the aqueous equilibrium [Co(H2O)6]³⁺ + C2O4²⁻ ⇌ [Co(C2O4)(H2O)4]⁺ + 2 H2O (ligand, in any protonation state: oxalate) was studied in ωB97M-V/SMD//B3LYP-D4 with no outer waters (remark: this method missed its lab check; the method's mean absolute error on like measurements is 8.1 log units), where its log10 of the stability constant at 25 °C equals 29.9 and its ΔG° of reaction at 25 °C equals -170.9 kJ/mol. Within ωB97M-V/SMD//B3LYP-D4 with 12 explicit outer waters, complex formation in water (C₃H₂O₄²⁻ + [La(H₂O)₉]³⁺ ⇌ [La(C₃H₂O₄)(H₂O)₈]⁺ + H₂O) (ligand, in any protonation state: malonate) (remark: this method missed its lab check; the method's mean absolute error on like measurements is 1.8 log units) is found to have a log10 of the stability constant at 25 °C of 5.6 and a ΔG° of reaction at 25 °C of -31.9 kJ/mol. Within PBE0-D3(BJ)/SMD//B3LYP-D4 with no outer waters, the aqueous equilibrium [Zn(H2O)6]²⁺ + CO3²⁻ ⇌ [Zn(HCO3)(OH)(H2O)3] + 2 H2O (ligand, in any protonation state: carbonate) (remark: the same calculation in ωB97M-V/SMD missed its lab check; the method's mean absolute error on like measurements is 8.8 log units) is found to have a log10 of the stability constant at 25 °C of 16.0. the reaction of [Zn(H₂O)₆]²⁺ with C₂H₃N₃ in water to give [Zn(C₂H₃N₃)(H₂O)₅]²⁺ and H₂O (ligand, in any protonation state: 1,2,4-triazole) was studied in ωB97M-V/SMD//B3LYP-D4 with 12 explicit outer waters plus a DLPNO-CCSD(T) correction found without them (remark: the same calculation in ωB97M-V/SMD missed its lab check; the method's mean absolute error on like measurements is 2.3 log units), where its log10 of the stability constant at 25 °C equals 4.0. Within ωB97M-V/C-PCM//B3LYP-D4 with no outer waters, Au(H₂O)₂+ + CH₄N₂S = Au(CH₄N₂S)(H₂O)+ + H₂O (aqueous) (ligand, in any protonation state: thiourea) (remark: the same calculation in ωB97M-V/SMD missed its lab check) is found to have a log10 of the stability constant at 25 °C of 18.1. the aqueous equilibrium [La(H2O)9]³⁺ + C6H5O7³⁻ ⇌ [La(C6H5O7)(H2O)6] + 3 H2O (ligand, in any protonation state: citrate) was studied in PBE0-D3(BJ)/SMD//B3LYP-D4 with no outer waters (remark: the same calculation in ωB97M-V/SMD missed its lab check; the method's mean absolute error on like measurements is 8.8 log units), where its log10 of the stability constant at 25 °C equals 16.1. Within LC-ωPBE-D3(BJ)/SMD//B3LYP-D4 with no outer waters, the aqueous complexation reaction [La(H₂O)₉]³⁺ + C₅H₇O₂⁻ = [La(C₅H₇O₂)(H₂O)₇]²⁺ + 2 H₂O (ligand, in any protonation state: acetylacetonate) (remark: the same calculation in ωB97M-V/SMD missed its lab check; the method's mean absolute error on like measurements is 8.8 log units) is found to have a log10 of the stability constant at 25 °C of 12.2. Within ωB97M-V/C-PCM//B3LYP-D4 with no outer waters, the aqueous equilibrium [Pb(H2O)6]²⁺ + C6H4N3⁻ ⇌ [Pb(C6H4N3)(H2O)5]⁺ + H2O (ligand, in any protonation state: benzotriazole) (remark: the same calculation in ωB97M-V/SMD missed its lab check) is found to have a log10 of the stability constant at 25 °C of 9.6. Within PBE0-D3(BJ)/SMD//B3LYP-D4 with no outer waters, the reaction [Ni(H₂O)₆]²⁺ + C₉H₆NO⁻ ⇌ [Ni(C₉H₆NO)(H₂O)₄]⁺ + 2 H₂O in aqueous solution (ligand, in any protonation state: 8-hydroxyquinolinate) (remark: the same calculation in ωB97M-V/SMD missed its lab check; the method's mean absolute error on like measurements is 8.8 log units) is found to have a log10 of the stability constant at 25 °C of 18.9. [Y(H₂O)₈]³⁺(aq) + NH₃(aq) ⇌ [Y(NH₃)(H₂O)₇]³⁺(aq) + H₂O was studied in ωB97M-V/SMD//B3LYP-D4 with no outer waters (remark: this method missed its lab check; the method's mean absolute error on like measurements is 8.1 log units), where its log10 of the stability constant at 25 °C equals 1.5 and its ΔG° of reaction at 25 °C equals -8.5 kJ/mol. Within r2SCAN-D4/SMD//B3LYP-D4 with no outer waters, the reaction of [Cu(H₂O)₆]²⁺ with NH₂OH in water to give [Cu(NH₂OH)(H₂O)₅]²⁺ and H₂O (ligand, in any protonation state: hydroxylamine) (remark: the same calculation in ωB97M-V/SMD missed its lab check; the method's mean absolute error on like measurements is 8.8 log units) is found to have a log10 of the stability constant at 25 °C of 6.8. Within r2SCAN-D4/SMD//B3LYP-D4 with 12 explicit outer waters, [Au(NH₃)(H₂O)₃]³⁺(aq) + NH₃(aq) ⇌ [Au(NH₃)₂(H₂O)₂]³⁺(aq) + H₂O (remark: the same calculation in ωB97M-V/SMD missed its lab check; the method's mean absolute error on like measurements is 1.9 log units; a structure keeps a stray imaginary mode) is found to have a log10 of the stability constant at 25 °C of 10.1. [Ga(H₂O)₆]³⁺(aq) + C₂H₃N₃(aq) ⇌ [Ga(C₂H₃N₃)(H₂O)₅]³⁺(aq) + H₂O (ligand, in any protonation state: 1,2,3-triazole) was studied in ωB97M-V/SMD//B3LYP-D4 with no outer waters (remark: this method missed its lab check; the method's mean absolute error on like measurements is 8.1 log units), where its log10 of the stability constant at 25 °C equals 1.4 and its ΔG° of reaction at 25 °C equals -8.0 kJ/mol. Within ωB97M-V/SMD//B3LYP-D4 with no outer waters, the reaction of [Ni(H₂O)₆]²⁺ with C₂H₃N in water to give [Ni(C₂H₃N)(H₂O)₅]²⁺ and H₂O (ligand, in any protonation state: acetonitrile) (remark: this method missed its lab check; the method's mean absolute error on like measurements is 8.1 log units) is found to have a log10 of the stability constant at 25 °C of 0.2 and a ΔG° of reaction at 25 °C of -1.2 kJ/mol. the aqueous equilibrium [Ce(H2O)9]⁴⁺ + NH3 ⇌ [Ce(NH3)(H2O)8]⁴⁺ + H2O was studied in ωB97M-V/C-PCM//B3LYP-D4 with no outer waters (remark: the same calculation in ωB97M-V/SMD missed its lab check), where its log10 of the stability constant at 25 °C equals 7.0. the aqueous equilibrium [Fe(CN)3(H2O)3] + CN⁻ ⇌ [Fe(CN)4(H2O)2]⁻ + H2O (ligand, in any protonation state: cyanide) was studied in r2SCAN-D4/SMD//B3LYP-D4 with no outer waters (remark: the same calculation in ωB97M-V/SMD missed its lab check; the method's mean absolute error on like measurements is 8.8 log units), where its log10 of the stability constant at 25 °C equals 15.8. Within DLPNO-CCSD(T)/CBS//B3LYP-D4 plus ωB97M-V/SMD solvation with no outer waters, [Co(NH₃)₃(H₂O)₃]³⁺(aq) + NH₃(aq) ⇌ [Co(NH₃)₄(H₂O)₂]³⁺(aq) + H₂O (remark: the same calculation in ωB97M-V/SMD missed its lab check; the method's mean absolute error on like measurements is 9.5 log units; a species may have a lower form) is found to have a log10 of the stability constant at 25 °C of 8.7. Within ωB97M-V/SMD//B3LYP-D4 with 12 explicit outer waters, the displacement of one H₂O from [Ni(H₂O)₆]²⁺(aq) by C₄H₄O₄²⁻(aq) to form [Ni(C₄H₄O₄)(H₂O)₅](aq) (ligand, in any protonation state: succinate) (remark: this method missed its lab check; the method's mean absolute error on like measurements is 1.8 log units) is found to have a log10 of the stability constant at 25 °C of 7.0 and a ΔG° of reaction at 25 °C of -39.8 kJ/mol. Within ωB97M-V/SMD//B3LYP-D4 with 12 explicit outer waters, the reaction [Sn(H₂O)₅]²⁺ + C₃H₃N₂⁻ ⇌ [Sn(C₃H₄N₂)(OH)(H₂O)₂]⁺ + 2 H₂O in aqueous solution (ligand, in any protonation state: pyrazole) (remark: this method missed its lab check; the method's mean absolute error on like measurements is 1.8 log units) is found to have a log10 of the stability constant at 25 °C of 12.0 and a ΔG° of reaction at 25 °C of -68.2 kJ/mol. the aqueous equilibrium [Hf(H2O)8]⁴⁺ + Cl⁻ ⇌ [HfCl(H2O)7]³⁺ + H2O was studied in PBE0-D3(BJ)/SMD//B3LYP-D4 with 12 explicit outer waters (remark: the same calculation in ωB97M-V/SMD missed its lab check; the method's mean absolute error on like measurements is 2.2 log units), where its log10 of the stability constant at 25 °C equals -5.3. the reaction [Cd(H₂O)₇]²⁺ + C₂H₃N₃ ⇌ [Cd(C₂H₃N₃)(H₂O)₅]²⁺ + 2 H₂O in aqueous solution (ligand, in any protonation state: 1,2,4-triazole) was studied in ωB97M-V/C-PCM//B3LYP-D4 with no outer waters (remark: the same calculation in ωB97M-V/SMD missed its lab check), where its log10 of the stability constant at 25 °C equals 3.6. Within ωB97M-V/C-PCM//B3LYP-D4 with no outer waters, the displacement of one H₂O from [Co(H₂O)₆]²⁺(aq) by C₄H₂O₄²⁻(aq) to form [Co(C₄H₂O₄)(H₂O)₅](aq) (ligand, in any protonation state: maleate) (remark: the same calculation in ωB97M-V/SMD missed its lab check) is found to have a log10 of the stability constant at 25 °C of 18.7. the complexation reaction [AuCl₃(H₂O)] + Cl⁻ ⇌ [AuCl₄]⁻ + H₂O in aqueous solution was studied in DLPNO-CCSD(T)/CBS//B3LYP-D4 plus ωB97M-V/SMD solvation with no outer waters (remark: the same calculation in ωB97M-V/SMD missed its lab check; the method's mean absolute error on like measurements is 9.5 log units), where its log10 of the stability constant at 25 °C equals 17.6. Within ωB97M-V/SMD//B3LYP-D4 with 12 explicit outer waters, the aqueous equilibrium [CoCl5(H2O)]²⁻ + Cl⁻ ⇌ [CoCl6]³⁻ + H2O (remark: this method missed its lab check; the method's mean absolute error on like measurements is 1.8 log units; a species may have a lower form; a closed shell was kept, though an open one is lower; a species often fell apart among outer waters) is found to have a log10 of the stability constant at 25 °C of -7.3 and a ΔG° of reaction at 25 °C of 41.9 kJ/mol.